{"compound": "GaInS3", "space_group": "R3c", "method": "r²SCAN", "hole mass (harmonic mean over directions) [m_e]": 0.655}